DFT results

According to r2SCAN+rVV10, bis(ethylcyclopentadienyl)ruthenium adsorbed on a full inhibitor layer of imidazole (bound by imidazole → C3H3N2* + ½ H2; 3.9 per nm²), less one molecule per cell, on bare TiN(100) (1.78 nm² cell) (remark: the inhibitors move aside, over an unknown barrier) has a shortest carbon–titanium distance, from the molecule to the surface of 2.62 angstrom, a z(Ru, precursor) − z(top heavy atom, undisturbed layer) of 0.4 angstrom and a Bader net charge of the adsorbate of 0.10 e.

At the r2SCAN+rVV10 level, bis(ethylcyclopentadienyl)ruthenium adsorbed on a full inhibitor layer of butanethiol (bound by BuSH → C4H9S* + H*; 2.5 per nm²), less one molecule per cell, on bare TiC(100) (1.21 nm² cell) shows a shortest carbon–titanium distance, from the molecule to the surface of 3.14 angstrom, a z(Ru, precursor) − z(top heavy atom, undisturbed layer) of 0.9 angstrom and a Bader net charge of the adsorbate of -0.06 e.